First-principles data

formula & space group & system & method & result \\
\hline
Rb$_2$Pb$_2$AsBi & P3m1, no. 156 & - & TM & onset of strong absorption (10 per μm) 1.026 eV; reflectance at 589 nm 40.68 %; refractive index at 589 nm 3.625; extinction coefficient at 589 nm 1.747; refractive index at 193 nm 0.845; extinction coefficient at 193 nm 1.464 \\
Cd$_2$Ti$_4$SiC & P2/m, no. 10 & (1+1) SL & TASK & reflectance at 589 nm 52.07 %; refractive index at 589 nm 3.005; extinction coefficient at 589 nm 3.006; refractive index at 193 nm 1.340; extinction coefficient at 193 nm 2.259 \\
MoSi2-type Ti$_2$Zn & I4/mmm, no. 139 & - & DFT (r2SCAN) & formation energy -0.2 eV/atom \\
Mg2Ga2S5 & - & sheet, two layers, parallel, S over S & HSE06+D3 & calculated smallest direct gap 2.488 eV; binding energy of the two layers 0.146 J/m² \\
LuHBr$_2$ & P6$_3$/mmc, no. 194 & - & vdW-DF-C09 & hole mass (harmonic mean over directions) 1.028 m_e \\
SnPbTe$_2$ & P-6m2, no. 187 & (4+4) SL & hybrid DFT (HSE06) & density of states within about 0.4 eV of the Fermi level 0.123 states/eV per atom \\
LiPdCu$_6$ & P4/mmm, no. 123 & (1+1) SL & r²SCAN+SOC & calculated band gap 0.0 eV \\
GdInO$_3$ (gadolinium indate) & P3m1, no. 156 & (1+1) SL & DFT (PBEsol) & largest spin moment on one atom 6.772 μB \\